Calculations on Cs2CaCuBr5 (space group Cmc21) with r2SCAN+rVV10 yield a cesium 5p occupation number per atom of 6.0, a band center ε_5p − E_VBM of occupied Cs states of -8.28 eV, a copper 3d occupation number per atom of 9.9, a band center ε_3d − E_VBM of occupied Cu states of -0.68 eV, a bromine 4p occupation number per atom of 5.7 and a band center ε_4p − E_VBM of occupied Br states of -3.15 eV.
Calculations on Al6Ni5Cr (space group Cmmm) with r2SCAN meta-GGA yield a magnetic moment of 0.00 μ_B/atom.
With r2SCAN meta-GGA, we obtain for AuLa2As2O (space group C2/m) a lanthanum 5d occupation number per atom of 1.6, a band center ε_5d − E_VBM of occupied La states of -3.72 eV, a lanthanum 4f occupation number per atom of 0.2, a band center ε_4f − E_VBM of occupied La states of -2.86 eV, a gold 5d occupation number per atom of 9.6 and a band center ε_5d − E_VBM of occupied Au states of -5.25 eV.
With r2SCAN shifted to the HSE06 gap, we obtain for UFrSbO6 (space group Imma) a refractive index for 589 nm light polarised parallel to the a-axis of 2.01, an index of refraction for b-polarized light (589 nm) of 2.03 and an index of refraction along c at a wavelength of 589 nm of 2.01.
With r2SCAN meta-GGA, we obtain for SnTiAs (space group P4/nmm) a Ti-site Vzz of -0.84 ×10²¹ V/m², a ηQ(Ti) of 0.00, a size of the Ti NMR quadrupolar coupling CQ of 5.01 MHz, a highest Ti NQR frequency of 1.07 MHz, a Sn-site Vzz of -20.7 ×10²¹ V/m² and a ηQ(Sn) of 0.00.
Calculations on Be3Pt4Nb (space group P4/mmm) with r2SCAN meta-GGA yield a resistivity–mean free path product along the worst axis of 19.7 ×10⁻¹⁶ Ω m².
Calculations on UICl2 (space group Cmcm) with r2SCAN+rVV10 yield a density of states effective mass for electrons of 0.75 m0, an effective conduction band density of states (300 K) of 1.6e+19 cm^-3, a separation between the lowest conduction band and the next one of the same spin of 0.13 eV, a spin splitting between the conduction band edges of 0.48 eV, an effective hole mass of 5.3 m0 and a valence-band density-of-states effective mass of 4.4 m0.
With r2SCAN meta-GGA, we obtain for PtFe4V (space group F-43m) a modulus of the V atomic spin moment with SO coupling of 2.27 μ_B, a modulus of the Fe atomic spin moment with SO coupling of 2.70 μ_B, a modulus of the Pt atomic spin moment with SO coupling of 0.29 μ_B and a total spin moment (SOC included) of 8.14 μB per formula unit.